Relaxed structures from a DFT study of Ni on Si's site at the C core of the 90° Shockley partial in SiC (F-43m)

They can include metastable forms and reference structures, such as a clean host or a free molecule. Learned potentials proposed many of the starting structures, and made any amorphous part.

The defect in the dipole's cell (C288NiSi287, net moment 2 μB), relaxed in r2SCAN:
576
Lattice="15.0888 -15.1411 0.0158 16.9147 15.1411 -0.0209 0 0 12.3218" pbc="T T T"
Si 17.454 -12.285 0.011
C 12.052 -10.417 0.011
C 17.39 -10.396 0.009
Si 13.834 -9.781 0.012
C 8.443 -7.881 0.016
C 13.821 -7.886 0.017
Si 15.6 -7.248 0.025
C 15.649 -5.36 0.016
C 20.931 -5.379 0.007
Si 22.703 -4.786 0.023
Si 6.602 -4.694 0.01
Si 17.436 -4.73 0.005
C 22.756 -2.9 0.024
C 27.846 -2.919 0.008
C 6.526 -2.803 0.005
C 17.542 -2.841 0.002
Si 2.875 -2.195 0.011
Si 14.036 -2.199 0.002
C 2.615 -0.308 0.032
C 14.296 -0.315 0.002
Si 0.809 0.319 0.005
Si 6.049 0.363 0.016
C 16.278 2.213 -0.002
C 27.266 2.156 0.005
Si 18.08 2.844 -0.006
Si 29.042 2.827 -0.006
Si 12.823 2.897 -0.001
C 18.153 4.735 0.001
C 23.548 4.683 0.029
C 12.866 4.763 0.005
Si 25.351 5.331 0.004
Si 14.628 5.377 0.002
Si 19.95 5.356 0.005
C 9.338 7.241 -0.004
C 14.636 7.254 0.006
C 19.967 7.254 0.002
Si 11.103 7.85 0.019
Si 16.4 7.887 0
Si 21.756 7.889 0.006
C 11.082 9.713 0.047
C 16.364 9.774 -0.004
C 21.732 9.79 -0.004
Si 12.828 10.353 0.006
Si 18.128 10.409 -0.007
C 18.031 12.298 -0.015
Si 14.471 12.905 -0.017
Si 10.914 0.499 0.137
Si 23.544 2.757 0.065
Si 24.526 -2.324 0.171
C 25.058 -0.501 0.607
Si 8.812 0.505 1.166
C 26.591 -0.495 1.317
C 9.412 -2.732 1.448
C 13.051 -12.937 1.547
C 14.736 -10.407 1.55
C 20.027 -10.365 1.529
Si 16.503 -9.769 1.549
C 11.128 -7.887 1.548
C 21.775 -7.881 1.538
Si 23.546 -7.294 1.55
Si 18.259 -7.248 1.545
C 12.968 -5.352 1.548
C 18.294 -5.367 1.545
C 7.552 -5.296 1.547
Si 20.069 -4.752 1.546
Si 9.37 -4.661 1.507
Si 14.773 -4.725 1.549
C 20.152 -2.868 1.54
C 14.88 -2.833 1.549
Si 11.34 -2.153 1.525
Si 16.698 -2.201 1.539
C 22.173 -0.381 1.489
C 16.937 -0.315 1.526
Si 18.762 0.313 1.498
Si 30.173 0.31 1.511
C 3.258 2.229 1.533
C 13.647 2.219 1.54
C 18.961 2.201 1.528
C 8.446 2.319 1.465
Si 20.795 2.806 1.533
Si 4.98 2.906 1.516
Si 10.198 2.945 1.524
Si 15.425 2.851 1.54
C 15.495 4.737 1.542
C 20.846 4.711 1.543
C 26.242 4.666 1.539
C 10.218 4.794 1.538
Si 6.694 5.403 1.507
Si 11.988 5.379 1.544
Si 17.274 5.369 1.541
C 17.29 7.259 1.541
C 22.667 7.254 1.549
Si 13.747 7.872 1.547
Si 19.071 7.892 1.54
C 13.714 9.748 1.549
C 19.041 9.787 1.536
Si 15.463 10.394 1.536
Si 20.822 10.432 1.535
C 15.371 12.279 1.524
Si 17.109 12.929 1.524
C 16.886 14.82 1.519
Si 14.813 -12.297 1.551
Si 11.13 -9.804 1.552
C 16.49 -7.883 1.559
Si 12.926 -7.255 1.551
Si 7.545 -7.23 1.558
C 23.544 -5.446 1.559
Si 25.293 -4.839 1.625
C 3.825 -2.812 1.555
Si 21.927 -2.272 1.554
Si 26.967 -2.331 1.555
Si 5.611 -2.143 1.568
C 5.336 -0.256 1.613
C 11.757 -0.301 1.588
Si 3.479 0.344 1.564
Si 13.501 0.328 1.558
Si 26.268 2.727 1.552
Si 22.654 5.33 1.567
C 11.988 7.242 1.556
C 25.265 -2.996 1.715
C 24.384 2.108 1.656
Si 23.921 0.233 1.869
C 9.092 -0.277 2.893
Si 8.603 -2.104 3.021
C 29.278 -0.338 3.011
Si 21.342 0.27 3.018
Si 27.402 0.264 2.963
Si 7.576 2.948 3.014
C 7.577 4.802 3.042
C 15.714 -12.928 3.089
Si 17.463 -12.286 3.093
C 12.049 -10.423 3.088
C 17.393 -10.403 3.088
Si 13.832 -9.782 3.087
Si 19.147 -9.759 3.081
C 8.441 -7.883 3.096
C 13.82 -7.887 3.086
C 19.132 -7.886 3.083
Si 15.604 -7.253 3.085
Si 20.895 -7.273 3.08
Si 10.234 -7.231 3.083
C 15.646 -5.363 3.084
C 20.906 -5.416 3.085
C 10.258 -5.302 3.07
Si 22.671 -4.846 3.092
Si 12.082 -4.703 3.086
Si 17.432 -4.733 3.083
Si 6.654 -4.636 3.093
C 22.678 -3.02 3.089
C 27.849 -2.905 3.102
C 12.166 -2.805 3.096
C 17.537 -2.845 3.08
C 6.647 -2.668 3.091
Si 2.867 -2.198 3.089
Si 14.025 -2.188 3.09
Si 19.328 -2.222 3.077
C 2.623 -0.307 3.087
C 14.297 -0.306 3.111
C 19.548 -0.333 3.056
Si 0.822 0.322 3.071
Si 10.865 0.345 3.091
Si 16.105 0.326 3.085
C 11.014 2.236 3.06
C 16.285 2.213 3.078
C 21.658 2.158 3.096
C 27.242 2.163 3.065
C 5.819 2.353 3.069
Si 18.086 2.842 3.073
Si 29.032 2.818 3.06
Si 12.789 2.853 3.076
C 12.845 4.734 3.083
C 18.159 4.736 3.078
C 23.545 4.682 3.128
Si 25.351 5.328 3.086
Si 9.34 5.398 3.073
Si 14.617 5.362 3.082
Si 19.956 5.359 3.082
C 14.628 7.244 3.085
C 9.337 7.252 3.083
C 19.977 7.265 3.08
Si 11.107 7.846 3.102
Si 16.396 7.882 3.081
Si 21.772 7.906 3.085
C 11.092 9.698 3.129
C 16.36 9.769 3.077
C 21.764 9.83 3.075
Si 12.828 10.356 3.094
Si 18.125 10.406 3.074
C 18.026 12.295 3.064
Si 14.466 12.915 3.056
Si 6.012 0.503 3.215
Si 23.533 2.758 3.185
Si 24.359 -2.349 3.267
C 23.846 -0.514 3.732
Si 8.105 0.51 4.25
C 22.306 -0.501 4.404
C 26.734 -0.382 4.548
C 8.436 2.321 4.55
C 13.037 -12.94 4.622
Si 14.807 -12.302 4.627
C 14.732 -10.411 4.627
C 20.025 -10.361 4.632
Si 11.148 -9.782 4.629
Si 16.5 -9.772 4.626
C 11.137 -7.873 4.621
C 16.487 -7.886 4.614
C 21.776 -7.879 4.622
Si 18.256 -7.252 4.622
Si 23.546 -7.284 4.638
Si 7.544 -7.231 4.637
Si 12.931 -7.249 4.621
C 12.973 -5.352 4.62
C 18.289 -5.373 4.623
C 23.546 -5.429 4.644
C 7.551 -5.3 4.633
Si 20.063 -4.765 4.622
Si 9.367 -4.663 4.623
Si 14.776 -4.725 4.619
C 20.138 -2.891 4.62
C 3.808 -2.831 4.623
C 14.887 -2.837 4.622
C 9.404 -2.734 4.62
Si 21.909 -2.328 4.611
Si 26.961 -2.274 4.632
Si 16.7 -2.201 4.62
Si 5.576 -2.144 4.628
C 16.94 -0.316 4.62
Si 3.417 0.336 4.647
Si 13.437 0.339 4.648
Si 18.743 0.317 4.602
Si 30.152 0.308 4.57
C 3.251 2.23 4.623
C 13.636 2.221 4.621
C 18.949 2.206 4.617
Si 15.422 2.847 4.617
Si 20.775 2.821 4.621
Si 26.338 2.807 4.637
Si 4.975 2.912 4.621
Si 10.192 2.9 4.598
C 15.492 4.735 4.621
C 20.839 4.721 4.627
C 26.278 4.711 4.621
C 10.213 4.766 4.609
Si 22.647 5.342 4.649
Si 6.695 5.401 4.595
Si 11.982 5.369 4.626
Si 17.274 5.365 4.619
C 11.986 7.234 4.638
C 17.289 7.256 4.62
C 22.664 7.26 4.63
Si 13.747 7.866 4.627
Si 19.07 7.887 4.62
C 13.717 9.74 4.628
C 19.038 9.78 4.614
Si 15.463 10.395 4.616
Si 20.816 10.422 4.614
C 15.37 12.284 4.602
Si 17.11 12.93 4.602
C 16.888 14.822 4.584
Si 25.302 -4.828 4.683
C 25.28 -2.976 4.739
Si 11.297 -2.155 4.652
C 5.162 -0.281 4.682
C 11.576 -0.27 4.695
C 24.557 2.142 4.741
Si 24.989 0.258 4.954
C 7.824 -0.283 5.961
Si 21.515 0.261 6.048
Si 15.597 -7.246 6.147
Si 8.321 -2.137 6.093
C 19.636 -0.335 6.102
C 29.36 -0.342 6.125
Si 27.567 0.262 6.081
C 21.69 2.159 6.137
C 5.871 2.258 6.146
Si 7.585 2.935 6.102
C 7.575 4.79 6.129
Si 9.342 5.386 6.148
C 18.031 12.298 6.146
Si 14.471 12.905 6.143
C 15.707 -12.93 6.17
Si 17.454 -12.284 6.174
C 12.052 -10.417 6.17
C 17.389 -10.394 6.169
Si 13.833 -9.781 6.168
Si 19.141 -9.738 6.165
C 8.443 -7.881 6.177
C 13.82 -7.886 6.156
C 19.133 -7.865 6.164
Si 20.905 -7.252 6.163
Si 10.242 -7.24 6.163
C 15.649 -5.359 6.154
C 20.931 -5.379 6.165
C 10.276 -5.328 6.151
Si 22.703 -4.786 6.182
Si 6.602 -4.694 6.172
Si 12.096 -4.719 6.164
Si 17.436 -4.729 6.161
C 22.756 -2.9 6.184
C 27.846 -2.919 6.168
C 6.525 -2.803 6.167
C 12.198 -2.826 6.162
C 17.542 -2.841 6.16
Si 2.875 -2.195 6.172
Si 14.036 -2.199 6.162
Si 19.341 -2.218 6.152
C 2.615 -0.308 6.194
C 14.296 -0.314 6.165
Si 0.809 0.319 6.165
Si 16.094 0.324 6.152
Si 6.049 0.363 6.178
C 16.278 2.213 6.159
C 27.266 2.156 6.166
C 11.07 2.345 6.154
Si 18.08 2.844 6.155
Si 23.544 2.757 6.226
Si 29.042 2.827 6.154
Si 12.823 2.897 6.161
C 18.153 4.735 6.161
C 23.548 4.684 6.189
C 12.866 4.763 6.166
Si 25.351 5.331 6.165
Si 14.628 5.377 6.163
Si 19.95 5.356 6.165
C 9.338 7.241 6.159
C 14.636 7.254 6.167
C 19.967 7.254 6.163
Si 11.103 7.85 6.18
Si 16.4 7.887 6.161
Si 21.756 7.889 6.168
C 11.082 9.713 6.208
C 16.364 9.774 6.157
C 21.732 9.79 6.157
Si 12.828 10.353 6.166
Si 18.128 10.409 6.154
Si 24.526 -2.324 6.331
Si 10.914 0.499 6.299
C 25.058 -0.501 6.767
Si 8.813 0.505 7.327
C 26.591 -0.496 7.476
C 16.492 -7.882 7.636
C 9.413 -2.733 7.61
C 22.175 -0.379 7.65
C 8.447 2.319 7.627
C 13.049 -12.942 7.707
Si 14.81 -12.302 7.709
C 14.729 -10.417 7.706
C 20.024 -10.363 7.694
Si 11.13 -9.809 7.713
Si 16.485 -9.766 7.714
C 11.13 -7.89 7.706
C 21.772 -7.88 7.7
Si 12.944 -7.263 7.702
Si 23.544 -7.294 7.712
Si 7.546 -7.23 7.72
Si 18.251 -7.231 7.71
C 12.978 -5.361 7.709
C 18.302 -5.356 7.7
C 23.543 -5.446 7.72
C 7.553 -5.296 7.708
Si 9.372 -4.661 7.67
Si 14.786 -4.744 7.699
Si 20.074 -4.747 7.704
C 20.156 -2.864 7.7
C 3.825 -2.812 7.716
C 14.885 -2.837 7.708
Si 21.93 -2.27 7.714
Si 26.967 -2.332 7.715
Si 11.342 -2.154 7.688
Si 16.703 -2.201 7.701
Si 5.61 -2.143 7.729
C 16.939 -0.314 7.687
Si 3.479 0.345 7.725
Si 13.501 0.327 7.72
Si 18.764 0.314 7.659
Si 30.172 0.308 7.672
C 3.257 2.232 7.696
C 13.647 2.219 7.702
C 18.961 2.202 7.689
Si 26.267 2.725 7.713
Si 20.796 2.807 7.694
Si 4.978 2.907 7.678
Si 10.198 2.946 7.686
Si 15.425 2.85 7.701
C 15.495 4.737 7.703
C 20.847 4.711 7.704
C 26.242 4.665 7.699
C 10.218 4.794 7.699
Si 22.654 5.33 7.728
Si 6.692 5.404 7.669
Si 11.988 5.38 7.705
Si 17.274 5.369 7.702
C 11.988 7.242 7.718
C 17.29 7.259 7.702
C 22.668 7.254 7.71
Si 13.747 7.872 7.708
Si 19.071 7.892 7.701
C 13.714 9.748 7.71
C 19.041 9.787 7.697
Si 15.463 10.394 7.697
Si 20.822 10.432 7.696
C 15.371 12.279 7.685
Si 17.109 12.929 7.684
C 16.886 14.82 7.679
Si 25.293 -4.84 7.786
C 5.335 -0.255 7.774
C 11.758 -0.301 7.751
C 24.383 2.108 7.817
C 25.265 -2.996 7.875
Si 23.923 0.233 8.03
C 9.092 -0.277 9.054
Si 27.4 0.26 9.124
C 15.711 -12.928 9.25
C 12.038 -10.441 9.25
C 17.383 -10.394 9.249
Si 13.827 -9.809 9.249
Si 19.139 -9.753 9.242
C 13.772 -7.95 9.245
C 19.12 -7.879 9.244
Ni 15.601 -7.253 9.248
Si 20.889 -7.271 9.241
Si 10.242 -7.232 9.244
C 20.905 -5.413 9.246
C 10.264 -5.304 9.231
C 15.694 -5.302 9.242
Si 12.092 -4.711 9.247
Si 17.458 -4.716 9.244
C 17.553 -2.829 9.241
Si 2.867 -2.198 9.25
Si 19.338 -2.213 9.238
Si 8.603 -2.104 9.182
C 2.622 -0.307 9.248
C 19.553 -0.328 9.217
C 29.277 -0.34 9.172
Si 0.821 0.321 9.231
Si 16.106 0.324 9.246
Si 21.345 0.273 9.179
C 11.014 2.236 9.221
C 16.286 2.213 9.239
C 27.238 2.156 9.225
C 5.819 2.354 9.229
Si 18.087 2.842 9.234
Si 29.026 2.807 9.221
Si 7.575 2.948 9.175
Si 12.789 2.853 9.237
C 12.845 4.734 9.244
C 18.159 4.736 9.239
C 7.576 4.803 9.203
Si 25.352 5.328 9.247
Si 9.34 5.399 9.234
Si 14.618 5.362 9.243
Si 19.957 5.359 9.243
C 14.628 7.244 9.246
C 9.337 7.252 9.243
C 19.977 7.265 9.241
Si 16.396 7.882 9.242
Si 21.772 7.906 9.246
C 16.36 9.769 9.238
C 21.764 9.83 9.236
Si 18.124 10.406 9.235
C 18.026 12.295 9.225
Si 14.465 12.914 9.217
Si 17.459 -12.281 9.254
C 8.444 -7.884 9.257
Si 22.672 -4.845 9.253
Si 6.654 -4.636 9.254
C 22.679 -3.019 9.25
C 27.849 -2.906 9.263
C 12.17 -2.81 9.257
C 6.647 -2.668 9.252
Si 14.029 -2.196 9.251
C 14.299 -0.31 9.272
Si 10.864 0.345 9.252
C 21.66 2.16 9.257
Si 23.533 2.759 9.346
C 23.546 4.683 9.289
Si 11.106 7.846 9.263
C 11.091 9.698 9.29
Si 12.827 10.356 9.255
Si 24.36 -2.348 9.428
Si 6.012 0.503 9.376
C 23.848 -0.513 9.892
Si 8.105 0.511 10.411
C 22.308 -0.5 10.565
C 26.734 -0.383 10.71
Si 30.151 0.305 10.732
C 8.436 2.321 10.71
C 16.888 14.822 10.745
C 13.034 -12.945 10.784
Si 14.805 -12.307 10.791
C 14.725 -10.421 10.793
C 20.023 -10.359 10.79
Si 11.149 -9.786 10.789
Si 16.484 -9.769 10.786
C 11.141 -7.877 10.784
C 21.774 -7.879 10.781
Si 12.951 -7.259 10.791
Si 23.545 -7.284 10.798
Si 7.545 -7.231 10.797
Si 18.247 -7.237 10.78
C 12.984 -5.361 10.781
C 18.296 -5.363 10.789
C 23.545 -5.429 10.806
C 7.552 -5.3 10.793
Si 20.068 -4.761 10.786
Si 25.302 -4.828 10.845
Si 9.369 -4.664 10.783
Si 14.79 -4.745 10.791
C 20.142 -2.888 10.783
C 3.808 -2.831 10.784
C 14.892 -2.842 10.784
C 9.405 -2.735 10.779
Si 21.912 -2.326 10.773
Si 26.961 -2.275 10.794
Si 11.299 -2.157 10.81
Si 16.705 -2.201 10.781
Si 5.575 -2.144 10.789
C 5.162 -0.281 10.843
C 16.942 -0.315 10.782
Si 3.417 0.336 10.807
Si 13.437 0.338 10.807
Si 18.745 0.318 10.764
C 3.25 2.231 10.782
C 13.636 2.22 10.781
C 18.949 2.207 10.778
Si 15.422 2.847 10.778
Si 20.776 2.821 10.782
Si 26.338 2.805 10.798
Si 4.974 2.913 10.78
Si 10.192 2.9 10.759
C 15.492 4.734 10.782
C 20.84 4.722 10.788
C 26.277 4.71 10.783
C 10.214 4.766 10.77
Si 22.648 5.342 10.81
Si 6.694 5.402 10.754
Si 11.982 5.369 10.787
Si 17.274 5.365 10.78
C 11.986 7.234 10.799
C 17.289 7.256 10.781
C 22.665 7.26 10.791
Si 13.747 7.866 10.788
Si 19.07 7.887 10.781
C 13.716 9.74 10.789
C 19.037 9.78 10.774
Si 15.462 10.395 10.777
Si 20.816 10.422 10.775
C 15.37 12.284 10.763
Si 17.11 12.93 10.763
C 16.492 -7.888 10.859
C 25.279 -2.976 10.901
C 11.577 -0.271 10.854
C 24.556 2.141 10.903
Si 24.99 0.258 11.115
C 7.825 -0.283 12.121
Si 21.515 0.261 12.209
Si 27.567 0.262 12.243
C 15.707 -12.93 12.332
Si 19.142 -9.739 12.322
C 19.135 -7.865 12.325
Si 20.905 -7.252 12.322
Si 10.242 -7.241 12.326
C 10.276 -5.329 12.31
Si 12.097 -4.719 12.32
C 12.199 -2.826 12.32
Si 19.341 -2.218 12.314
Si 8.321 -2.137 12.253
C 19.636 -0.335 12.264
C 29.361 -0.342 12.288
Si 16.094 0.324 12.313
C 21.69 2.159 12.299
C 5.871 2.258 12.305
C 11.07 2.345 12.314
Si 7.585 2.935 12.262
C 7.575 4.79 12.288
Si 9.342 5.386 12.308
